DFT results

interstitial H near the interface of amorphous Al2O3 on monolayer MoS2, 5.7 Å into the amorphous Al2O3 from interface 2, bonded to 1 O at charge +1, bonded to 2 Al at charge -1; r²SCAN+rVV10 (remark: one site in one model; its depth differs with its charge; the same calculation in HSE06 missed its lab check); defect effective U parameter centered on charge state 0 -3.80 eV
In_Hf near the a-HfO2/a-In2O3 interface, 1.3 Å into the amorphous HfO2 from interface 1, at a site bonded to 6 O; TASK (remark: one site in one model; involves a charge at which the stack's own anions bond to each other; not converged with the cell's size; the same calculation in HSE06 missed its lab check); defect effective U parameter centered on charge state 0 -0.54 eV
an O vacancy near the interface of orthorhombic HfO2(100) on amorphous SiO2, 0.6 Å into the amorphous SiO2 from interface 1, at a site bonded to 1 Hf + 1 Si; HSE06 (remark: one site in one model; the carrier is trapped on other atoms nearby; not converged with the cell's size; this method missed its lab check); defect effective U parameter centered on charge state -1 -0.47 eV
Ga vacancy near the SiO2/Al0.25Ga0.75N interface, polar faces, 5.8 Å into the Al0.25Ga0.75N from interface 1, the metal face, (0001), of Al0.25Ga0.75N against SiO2, at a site bonded to 4 N; TASK (remark: one site in one model; a broken-symmetry spin state; the same calculation in HSE06 missed its lab check); defect effective U parameter centered on charge state 0 0.21 eV
H interstitial near the nitrided SiO2–4H-SiC(11-20) interface, 3.7 Å into the 4H-SiC from interface 1, bonded to 1 C + 1 Si at charge +1, bonded to 3 Si at charge -1; HSE06 (remark: one site in one model; this method missed its lab check); defect effective U parameter centered on charge state 0 -1.23 eV
a Ge vacancy near the interface of HfO2 on Ge(001), 1.8 Å into the Ge from interface 1, the upper (001) face of Ge against HfO2, at a site bonded to 4 Ge; HSE06 (remark: one site in one model; includes a wider rearrangement of the stack; not converged with the cell's size; this method missed its lab check); defect effective U parameter centered on charge state 0 -1.96 eV; defect effective U parameter centered on charge state -1 0.30 eV; defect effective U parameter centered on charge state -2 1.73 eV; defect effective U parameter centered on charge state -3 -0.89 eV
a Si vacancy near the interface of Si3N4 on Si(111), 0.7 Å into the Si from interface 1, at a site bonded to 1 N + 3 Si; HISS (remark: one site in one model; a nearby site is lower; a lower state of another sort isn't counted; the defect moves or rebonds away from this site; includes a wider rearrangement of the stack; the same calculation in HSE06 missed its lab check); defect effective U parameter centered on charge state +1 0.21 eV; defect effective U parameter centered on charge state 0 0.23 eV
vacant arsenic site near the boundary between the HfO2 overlayer and gallium-terminated GaAs(001), 4.7 Å into the GaAs from interface 1, the upper cation-terminated (001) face of GaAs against HfO2, at a site bonded to 4 Ga; r2SCAN (remark: one site in one model; the same calculation in HSE06 missed its lab check); defect effective U parameter centered on charge state +2 -0.24 eV; defect effective U parameter centered on charge state +1 0.95 eV
extra O atom at an interstitial site near the amorphous HfO2/amorphous InGa3Zn2O8 interface, 0.3 Å into the amorphous InGa3Zn2O8 from interface 1, bonded to 1 O + 2 Zn at charge +1, bonded to 2 Hf + 2 Zn at charge -2; TASK (remark: one site in one model; includes a wider rearrangement of the stack; the same calculation in HSE06 missed its lab check); defect effective U parameter centered on charge state -1 -0.99 eV
interstitial H near the pseudomorphic Al0.5Ga0.5N/GaN(0001) interface, 5.1 Å into the GaN from interface 2, the N face, (000-1), of GaN against Al0.5Ga0.5N, bonded to 1 N at charge +1, bonded to 3 Ga at charge -1; HSE06 (remark: one site in one model; its depth differs with its charge; this method missed its lab check); defect effective U parameter centered on charge state 0 -1.82 eV
Ga vacancy near the GaN(1-100)/SiO2 interface, 6.2 Å into the GaN from interface 2, at a site bonded to 4 N; TASK (remark: one site in one model; the same calculation in HSE06 missed its lab check); defect effective U parameter centered on charge state -1 0.51 eV; defect effective U parameter centered on charge state -2 0.50 eV
extra F atom at an interstitial site near the amorphous HfO2/amorphous In3GaZn2O8 interface, 0.6 Å into the amorphous HfO2 from interface 2, bonded to 1 Hf at charge +1, bonded to 2 Hf at charge -1; HSE06 (remark: one site in one model; includes a wider rearrangement of the stack; involves a charge at which the stack's own anions bond to each other; not converged with the cell's size; this method missed its lab check); defect effective U parameter centered on charge state 0 -0.56 eV
extra O atom at an interstitial site near the amorphous ZrO2/amorphous Al2O3 interface, 0.2 Å into the amorphous Al2O3 from interface 2, bonded to 1 Al + 1 O + 2 Zr at charge 0, bonded to 2 Al + 1 Zr at charge -2; HSE06 (remark: one site in one model; the defect moves or rebonds away from this site; not converged with the cell's size; its depth differs with its charge; this method missed its lab check); defect effective U parameter centered on charge state -1 -0.82 eV
threefold-coordinated N with a dangling bond (bonded to three Ga) near the Si3N4/GaN(1-100) interface, 0.8 Å into the GaN from interface 1; TASK (remark: one site in one model; the carrier is trapped on other atoms nearby; the same calculation in HSE06 failed its lab check on Si and SiC); defect effective U parameter centered on charge state 0 0.80 eV
an O vacancy near the interface of amorphous La2O3 on amorphous SiO2, 2.4 Å into the amorphous La2O3 from interface 1, at a site bonded to 3 La; HSE06 (remark: one site in one model; a lower structure may be missing; this method missed its lab check); defect effective U parameter centered on charge state +1 0.67 eV
Ga vacancy near the pseudomorphic In0.5Ga0.5As/InP(001) interface, 5.2 Å into the In0.5Ga0.5As from interface 1, at a site bonded to 4 As; HISS (remark: one site in one model; the defect moves or rebonds away from this site; not converged with the cell's size; the same calculation in HSE06 missed its lab check); defect effective U parameter centered on charge state +2 -0.76 eV; defect effective U parameter centered on charge state +1 1.52 eV
O interstitial near the Si4O5N2–Si(001) interface, 2.7 Å into the amorphous Si4O5N2 from interface 1, bonded to 1 N + 1 Si at charge 0, bonded to 2 Si at charge -2; HISS (remark: one site in one model; not converged with the cell's size; the same calculation in HSE06 missed its lab check); defect effective U parameter centered on charge state -1 0.32 eV
interstitially incorporated C close to where the Al2O3 film meets the 4H-SiC(0001) substrate, 4.0 Å into the amorphous Al2O3 from interface 2, the C face, (000-1), of 4H-SiC against Al2O3, bonded to 1 Al + 2 O at charge +2, bonded to 5 Al at charge -4; TASK (remark: one site in one model; includes a wider rearrangement of the stack; not converged with the cell's size; its depth differs with its charge; the same calculation in HSE06 missed its lab check); defect effective U parameter centered on charge state 0 3.63 eV; defect effective U parameter centered on charge state -1 -2.09 eV; defect effective U parameter centered on charge state -2 0.60 eV
interstitial O in amorphous In-Ga-O with an In/Ga atomic ratio of 1/2, at a site where it rests at charge 0 as a peroxide ion, with O bonded to Ga at 1.95 Å, In at 2.18 Å, and O bonded to In at 2.14 Å, In at 2.15 Å; r2SCAN (remark: a learned potential made the glass; not checked against measurements, and a related check on crystals missed; a single hole may be bound too weakly; one site in one model; includes a lasting rearrangement of the glass); effective correlation energy U -1.06 eV
interstitial H near the interfaces of ZrO2 on an interfacial SiO2 layer on Si(001), 0.4 Å into the amorphous ZrO2 from interface 2, the first interface of SiO2 with ZrO2, bonded to 1 O at charge +1, bonded to 2 Zr at charge -1; HSE06 (remark: one site in one model; includes a wider rearrangement of the stack; the H stays a proton, with its electrons on the stack's own atoms; its depth differs with its charge; this method missed its lab check); defect effective U parameter centered on charge state 0 -2.08 eV
a Si vacancy near the interface of HfSiO4 on Si(001), 1.8 Å into the Si from interface 1, the upper (001) face of Si against HfSiO4, at a site bonded to 4 Si; HISS (remark: one site in one model; a nearby site is lower; a lower state of another sort isn't counted; the defect moves or rebonds away from this site; includes a wider rearrangement of the stack; its rebonding leaves an atom further out short of a bond; not converged with the cell's size; the same calculation in HSE06 missed its lab check); defect effective U parameter centered on charge state 0 0.17 eV; defect effective U parameter centered on charge state -1 0.14 eV
Ga vacancy near the pseudomorphic Al0.25Ga0.75N/GaN(0001) interface, 6.1 Å into the Al0.25Ga0.75N from interface 2, the N face, (000-1), of GaN against Al0.25Ga0.75N, at a site bonded to 4 N; HISS (remark: one site in one model; the defect moves or rebonds away from this site; includes a wider rearrangement of the stack; not converged with the cell's size; the same calculation in HSE06 missed its lab check); defect effective U parameter centered on charge state +3 0.88 eV
an O vacancy near the interface of SiO2 on Si0.75Ge0.25(110) strained to Si, 2.6 Å into the amorphous SiO2 from interface 2, at a site bonded to 2 Si; HSE06 (remark: one site in one model; the carrier is trapped on other atoms nearby; its rebonding leaves an atom further out short of a bond; this method missed its lab check); defect effective U parameter centered on charge state +1 -1.31 eV
interstitial H near the interface of amorphous HfO2 on monolayer WS2, 0.4 Å into the monolayer WS2 from interface 1, bonded to 1 O at charge +1, bonded to 1 Hf at charge -1; HSE06+D3(BJ) (remark: one site in one model; its depth differs with its charge; this method missed its lab check); defect effective U parameter centered on charge state 0 -3.44 eV
N on O's site near the interface of amorphous HfO2 on amorphous InGaZn4O7, 4.0 Å into the amorphous InGaZn4O7 from interface 2, at a site bonded to 1 Ga + 2 Zn; HSE06 (remark: one site in one model; includes a wider rearrangement of the stack; not converged with the cell's size; an unsure charge correction; this method missed its lab check); defect effective U parameter centered on charge state +4 -0.34 eV
P on In's site near the interface of Al2O3 on In-terminated InP(001), 3.0 Å into the InP from interface 1, the upper cation-terminated (001) face of InP against Al2O3, at a site bonded to 4 P; r2SCAN (remark: one site in one model; includes a wider rearrangement of the stack; not converged with the cell's size; the same calculation in HSE06 missed its lab check); defect effective U parameter centered on charge state +1 -0.62 eV; defect effective U parameter centered on charge state 0 1.54 eV
near-interface Al vacancy in Al2O3/Al0.25Ga0.75N(0001), 6.0 Å into the Al0.25Ga0.75N from interface 1, the Ga face, (0001), of Al0.25Ga0.75N against Al2O3, at a site bonded to 4 N; HSE06 (remark: one site in one model; a broken-symmetry spin state; this method missed its lab check); defect effective U parameter centered on charge state 0 0.66 eV
O_i near the Al2SiO5/GaN(0001) interface, 0.4 Å into the amorphous Al2SiO5 from interface 2, the N face, (000-1), of GaN against Al2SiO5, bonded to 1 H + 1 N at charge 0, bonded to 2 Al at charge -2; TASK (remark: one site in one model; includes a wider rearrangement of the stack; the defect moves or rebonds away from this site; the same calculation in HSE06 missed its lab check); defect effective U parameter centered on charge state -1 0.02 eV
Al on In's site near the interface of amorphous Al2O3 on amorphous In3GaZn2O8, 2.3 Å into the amorphous In3GaZn2O8 from interface 1, at a site bonded to 5 O; TASK (remark: one site in one model; involves a charge at which the stack's own anions bond to each other; the same calculation in HSE06 missed its lab check); defect effective U parameter centered on charge state +1 0.08 eV
self-trapped holes (a peroxide at charge +2) in amorphous In-Ga-Zn oxide (In:Ga:Zn = 2:3:1), on atoms within a few Å of an O site at the top of the valence band, originally bonded to Ga at 1.90 Å, Zn at 1.96 Å, In at 2.09 Å; r2SCAN (remark: a learned potential made the glass; not checked against measurements, and a related check on crystals missed; a single hole may be bound too weakly; one site in one model; the holes would rather be in the valence band); effective correlation energy U -0.71 eV
an O vacancy near the interface of amorphous La2O3 on amorphous HfO2, 5.2 Å into the amorphous HfO2 from interface 2, at a site bonded to 3 Hf; r2SCAN (remark: one site in one model; not converged with the cell's size; the same calculation in HSE06 missed its lab check); defect effective U parameter centered on charge state -1 0.25 eV
O vacancy near the amorphous SiO2/β-Ga2O3(-201) interface, 3.1 Å into the amorphous SiO2 from interface 2, at a site bonded to 2 Si; TASK (remark: one site in one model; includes a wider rearrangement of the stack; its rebonding leaves an atom further out short of a bond; not converged with the cell's size; the same calculation in HSE06 missed its lab check); defect effective U parameter centered on charge state +1 -2.41 eV